Calculated properties

monoclinic Cs2Tl3Cl5 (space group C2/m, no. 12), (0 1 0) slab, slab thickness = 6.8 Å | HSE06 | computed E_gap 3.81 eV
tetragonal CaAuBi2 (space group I4/mmm, no. 139), (1 0 0) slab, slab thickness = 11.7 Å | PBEsol | computed E_gap 0.00 eV